Simulation summary

* MnPdNiGa(100) surface (space group I-4m2), 9.5 Å film: HISS net magnetic moment 1.28 μB/atom
* VCoAs (space group Pnma): OFR2 net magnetic moment 0.31 μB/atom